Computed values

formula  symmetry  system  theory  remark  calculated band-gap energy [eV]
trigonal Hg3ZnS2Se2  P3m1, No. 156  uniaxial [1-100] strain of +1%  DFT-LDA  -  0.00
rhombohedral Cd4Hg3S6Se  R3m, No. 160  -  WC  doubtful: the gap is so narrow that the bands may be crossed or inverted  0.14
C17H15NO4  P1  +2% biaxial strain in the (001) plane  TM  -  2.35
orthorhombic Co2Au3In2Bi  Pmm2, No. 25  pressurized to 8 GPa  r2SCAN meta-GGA  -  0.00
rhombohedral GaAl3BP5  R3m, No. 160  -  HSE06 hybrid DFT  -  1.88
tetragonal Fe5Zn4Si  P4/mmm, No. 123  -  HSE06 hybrid DFT  -  0.00
trigonal Ba2SrSb2  P-3m1, No. 164  -  r2SCAN meta-GGA  -  0.57
orthorhombic Eu2BiSb2  Immm, No. 71  pressurized to 1 GPa  N12  -  0.00